DFT results

VPd5Au2 (I4/mmm, #139); DFT-r2SCAN (remark: metallic, and in good metals electrons carry most of the heat); Pugh's ratio B/G 3.08; longitudinal sound velocity 4.37 km s⁻¹; v_t 2.08 km s⁻¹; average sound velocity 2.34 km s⁻¹; θ_D 280 K; minimum lattice thermal conductivity κ_min 0.77 W m⁻¹ K⁻¹
Sr4Ir2Ga3 (C2/m); DFT-r2SCAN (remark: metallic, and in good metals electrons carry most of the heat); Pugh's ratio B/G 1.81; longitudinal sound velocity 3.42 km s⁻¹; v_t 1.93 km s⁻¹; average sound velocity 2.15 km s⁻¹; θ_D 214 K; minimum lattice thermal conductivity κ_min 0.45 W m⁻¹ K⁻¹
Sc2S3 (C2/m, #12); DFT-r2SCAN; Pugh's ratio B/G 1.42; longitudinal sound velocity 6.40 km s⁻¹; v_t 3.86 km s⁻¹; average sound velocity 4.27 km s⁻¹; θ_D 458 K; minimum lattice thermal conductivity κ_min 1.0 W m⁻¹ K⁻¹
Ba3Nb5O15 (P4/mbm, #127); DFT-r2SCAN (remark: metallic, and in good metals electrons carry most of the heat); Pugh's ratio B/G 1.73; longitudinal sound velocity 7.21 km s⁻¹; v_t 4.12 km s⁻¹; average sound velocity 4.58 km s⁻¹; θ_D 568 K; minimum lattice thermal conductivity κ_min 1.5 W m⁻¹ K⁻¹
Ca2Ni6SiC (R-3m); DFT-r2SCAN (remark: metallic, and in good metals electrons carry most of the heat); Pugh's ratio B/G 2.51; longitudinal sound velocity 6.06 km s⁻¹; v_t 3.09 km s⁻¹; average sound velocity 3.46 km s⁻¹; θ_D 432 K; minimum lattice thermal conductivity κ_min 1.2 W m⁻¹ K⁻¹
Mn4SiO4(TeO3)Cl2 (P21/m); r2SCAN+U+rVV10; Pugh's ratio B/G 3.34; longitudinal sound velocity 4.75 km s⁻¹; v_t 2.20 km s⁻¹; average sound velocity 2.48 km s⁻¹; θ_D 301 K; minimum lattice thermal conductivity κ_min 0.85 W m⁻¹ K⁻¹
spinel CdCr2Se4 (Fd-3m); DFT-r2SCAN; Pugh's ratio B/G 2.61; longitudinal sound velocity 4.44 km s⁻¹; v_t 2.24 km s⁻¹; average sound velocity 2.51 km s⁻¹; θ_D 265 K; minimum lattice thermal conductivity κ_min 0.62 W m⁻¹ K⁻¹; vs experiment: Debye temperature = 360 K (spinel, 90 K)
Al2CrS4 (I-4, #82); DFT-r2SCAN; Pugh's ratio B/G 2.11; longitudinal sound velocity 5.31 km s⁻¹; v_t 2.86 km s⁻¹; average sound velocity 3.20 km s⁻¹; θ_D 340 K; minimum lattice thermal conductivity κ_min 0.78 W m⁻¹ K⁻¹
MgCoPd6 (P4/mmm); DFT-r2SCAN (remark: metallic, and in good metals electrons carry most of the heat); Pugh's ratio B/G 3.39; longitudinal sound velocity 4.60 km s⁻¹; v_t 2.12 km s⁻¹; average sound velocity 2.39 km s⁻¹; θ_D 290 K; minimum lattice thermal conductivity κ_min 0.82 W m⁻¹ K⁻¹
Pd2Pt2Cu5 (P-1, #2); DFT-r2SCAN (remark: metallic, and in good metals electrons carry most of the heat); Pugh's ratio B/G 3.50; longitudinal sound velocity 4.51 km s⁻¹; v_t 2.05 km s⁻¹; average sound velocity 2.31 km s⁻¹; θ_D 291 K; minimum lattice thermal conductivity κ_min 0.86 W m⁻¹ K⁻¹
SrPt4Zn8 (I4/mmm, #139); DFT-r2SCAN (remark: metallic, and in good metals electrons carry most of the heat); Pugh's ratio B/G 2.74; longitudinal sound velocity 4.06 km s⁻¹; v_t 2.01 km s⁻¹; average sound velocity 2.26 km s⁻¹; θ_D 265 K; minimum lattice thermal conductivity κ_min 0.70 W m⁻¹ K⁻¹
TiTeSe4 (C2/m, #12); r2SCAN+rVV10; Pugh's ratio B/G 1.49; longitudinal sound velocity 3.41 km s⁻¹; v_t 2.03 km s⁻¹; average sound velocity 2.25 km s⁻¹; θ_D 228 K; minimum lattice thermal conductivity κ_min 0.48 W m⁻¹ K⁻¹